PBEsol ΔSCF on r2SCAN+rVV10 geometries gives a C atom (bonded to O and 2 C, and to Ru of the surface; one of 2 alike) of intact adsorbed 2,2,6,6-tetramethyl-3,5-heptanedione (enol) on bare Ru(0001) (coverage 0.63 per nm²) (remark: its lab check passed, but had no case like this) a C 1s core-level binding energy (CLBE, Fermi-level reference, aligned to one measured peak) of 285.14 eV.